DFT results

VTi$_3$C$_3$ (space group Cmcm), Hf atom occupying a Ti lattice site (Hf$_\text{Ti}$) (site 2 of 2), substitution level 1/12 by DFT-PBEsol → N(E) within ~0.4 eV of E$_F$ 0.444 states/eV per atom
Ga$_3$NbZr$_4$ (space group I4/mcm) by r²SCAN+SOC → N(E) within ~0.4 eV of E$_F$ 0.916 states/eV per atom
MoTa$_5$N$_6$ (space group P31m), P atom occupying a N lattice site (P$_\text{N}$) (next to 5 Ta), substitution level 1/18 by HISS → N(E) within ~0.4 eV of E$_F$ 0.203 states/eV per atom
InNiCoSb (space group Pmma), neutral antisite Co on the Sb sublattice (Co$_\text{Sb}$), 32-atom host supercell by SOGGA11 → N(E) within ~0.4 eV of E$_F$ 0.828 states/eV per atom, spin polarisation of the electronic states near the Fermi level -35.04 %, net spin magnetic moment per cell 8.392 μ_B, highest spin magnetic moment among all atomic sites 1.900 μ_B
Ag$_3$ZrS$_4$ (space group P$\bar{4}$3m), neutral vacant S site (Va$_\text{S}$), 32-atom host supercell by DFT-PBEsol → N(E) within ~0.4 eV of E$_F$ 0.528 states/eV per atom
CoNi3Cu4 (space group Cmm2), neutral Co vacancy, 32-atom cell by r²SCAN+rVV10 → N(E) within ~0.4 eV of E$_F$ 0.811 states/eV per atom, spin polarisation of the electronic states near the Fermi level -56.53 %, net spin magnetic moment per cell 11.63 μ_B, highest spin magnetic moment among all atomic sites 2.032 μ_B
Ga$_2$TiZr$_2$ (space group C2/m), Hf atom occupying a Ti lattice site (Hf$_\text{Ti}$), substitution level 1/7 by DFT-HSE06 → N(E) within ~0.4 eV of E$_F$ 0.622 states/eV per atom
cubic FeBaO$_3$ (space group Pm$\bar{3}$m) by optB88-vdW → N(E) within ~0.4 eV of E$_F$ 0.286 states/eV per atom, spin polarisation of the electronic states near the Fermi level -31.48 %, highest spin magnetic moment among all atomic sites 2.807 μ_B